Within the RPA on formation and cohesion (on r²SCAN's orbitals), SrTe₃O₈ (P4₂/m, #84) is found to have a RPA formation energy of -1.58 eV atom⁻¹ and an atomisation energy per atom within the random phase approximation (RPA) of 3.90 eV atom⁻¹.

LiFeGeO₄ (R3, #146) was studied in r²SCAN+U, where its mean atomic volume equals 12.8 A^3/atom.